Calculated properties

With DFT-r2SCAN, we obtain for a Zn atom (bonded to 4 O at 1.93 to 2.01 Å) in amorphous mixed oxide of indium, gallium and zinc in the atomic proportions 1:3:2 (defect-free, quenched sample 5) (remark: such values missed their lab check; a learned potential made the glass) a ⁶⁷Zn quadrupole coupling constant (C_Q) of 12.1 MHz and an EFG asymmetry parameter η of 0.45.

Calculations on the Langmuir–Hinshelwood step O* + NH3* → NH2* + OH* over silicon-terminated C49-TiSi2(021) (a < c < b cell) with rev-vdW-DF2 (remark: not checked against measurements) yield a ΔE_rxn (species adsorbed separately) of -0.64 eV.